When TiTaCu5Pt (Pmm2) is calculated with r2SCAN, the longest Ta–neighbour distance in the first coordination sphere is 2.744 Å.

We ran r2SCAN on SiC2N4 (Pn-3m) (+2% biaxial strain in the (001) plane) (remark: doubtful) and found that its hole eff. mass (directional harmonic avg.) is 0.877 m0.

We ran MS0 on manganese tetraboride (Pnnm) (+3% (100) biaxial strain) and found that its total magnetic moment per atom is 0.1 Bohr magnetons per atom.

When Sn2Se3Te (P-6m2) is calculated with r²SCAN+rVV10, the average volume per atom is 26 Å3/atom.

When BaLuTe2Br (P4/mmm) is calculated with WC (remark: without LO-TO splitting), the ω_max(Γ) is 226 cm^-1.

We ran HSE06 on high-temperature hexagonal barium aluminate (+2.4% uniaxial strain parallel to [0001]) and found that its electron band mass is 0.44 m0.

When C6H10Cl4N4Pd (P-1) is calculated with r²SCAN+D3(BJ), the average volume per atom is 12 Å3/atom.

When Nb2Ga (I4/mmm) is calculated with MS0, the average volume per atom is 17 Å3/atom.

When C11H17NO3 (P1) (+0.75% uniaxial strain parallel to [001]) is calculated with rVV10, the E(ε) − E(0) is -0.034 meV atom⁻¹ and the σ_uniaxial (tensile > 0) is 0.158 GPa.

We ran PBE on Ca2Co2NiGe2 (Pmma) and found that its cell length a is 9.078 Å, its b is 3.942 Å and its c is 7.099 Å.

When Co4Ga (I4/m) (spins ferromagnetic) is calculated with HSE06, the density of electronic states g(E) within roughly 0.4 eV on either side of the Fermi level is 0.326 states/eV per atom, the spin polarization near EF is -30.16 % and the largest on-site spin moment is 1.775 μB.

When CdZnS2 (P-4m2) (+0.8% (110) biaxial strain) is calculated with PET-OMat-S (machine-learned potential), the average volume per atom is 23 Å3/atom.

When IrCo5Ag2 (Amm2) (+1% uniaxial strain along [001]) is calculated with HISS, the density of electronic states g(E) within roughly 0.2 eV on either side of the Fermi level is 0.308 states/eV per atom, the spin polarization near EF is -38.84 % and the largest on-site spin moment is 2.100 μB.

We ran PBEsol on Si3Ge7 (I-4m2) (remark: doubtful: the gap is so narrow that the bands may be inverted) and found that its electron band mass is 0.27 m0.

We ran EAM (force field) on Ta3Au2 (I4/mmm) (remark: doubtful: it relaxed to a cell whose proportions differ from the given one's by over 8%) and found that its softest optical mode frequency at q = 0 (negative if unstable) is 69.44 cm^-1.

When Y4PdPtN4 (Cmmm) is calculated with HSE06 (remark: doubtful: it includes the strain energy of another functional's geometry), the formation energy is -1.6 eV atom⁻¹.